When Y₂RuO₆ [Pbca, no. 61] is calculated with r²SCAN, the volume is 12.7 Å³/atom.

When the (101) surface of Ti₂MnNiSi₂ [P2₁/m, no. 11] is calculated with r²SCAN+rVV10, the work function is 4.15 eV.

When Fe₄CoNiPd₂Al₈ [P4/mmm, no. 123] is calculated with r²SCAN+rVV10, the density is 6.38 g/cm³, the energy above competing phases is 30 meV/atom and the states at Fermi level is 0.27 per eV per atom.

When BiFe₃O₆ [Pna2₁, no. 33] is calculated with r²SCAN+U+rVV10, the formation energy is -1.52 eV/atom.

When the (110) surface of V₃W₂C₃ [I4/mmm, no. 139] is calculated with PBEsol, the work function is 4.44 eV.

When BaSrTiF6 [P2/c] is calculated with r²SCAN+U, the theoretical band gap is 1.74 eV.

When CaPt₃P₂F₂ [P6₃/mmc, no. 194] is calculated with r²SCAN (remark: the magnetic order is undecided), the net magnetic moment is 0.08 μB/atom.

When HfWO₅ [Pnma, no. 62] is calculated with r²SCAN+rVV10, the net magnetic moment is 0.00 μB/atom.